With PBE+U, we obtain for CoNa2S2O6 (#12) a formation enthalpy of -1.8 eV atom⁻¹. With DFT (PBEsol), we obtain for Al2InAsSb2 (#8) (remark: without LO-TO splitting) a top zone-centre optical mode of 336 1/cm. With DFT (PBE), we obtain for NiO (nickel oxide) (#225) (+1.6% biaxial strain in the (110) plane) (remark: not the ground state) a net magnetization of 0.9 μB per atom. Calculations on PdNiGe2 (palladium nickel germanide) (#11) (+3% biaxial strain in the (001) plane) with PET-OMAD-S (machine-learned potential) yield a strain energy per atom of 13.79 meV per atom and a mean in-plane stress (negative in compression) of 4.891 GPa. Calculations on Pb2ScSbO6 (#123) with DFT (PBE) yield an effective mass of electrons of 0.32 mₑ. With DFT (PBEsol), we obtain for La3Sc3Hg2C2 (P-4m2) a theoretical band gap of 0.0 eV. With PBE0@PBE, we obtain for HfSe2 (hafnium selenide) (#122) a theoretical band gap of 3.7 eV. In the lab, HfSe2 (P-3m1) shows a band gap of 1.1 eV. Calculations on TiNbNi2Si4 (titanium niobium nickel silicide) (#10) with MACE-MPA-0 (machine-learned potential) yield a lowest q = 0 optical phonon frequency ν_opt (minus sign if imaginary) of 105.8 1/cm.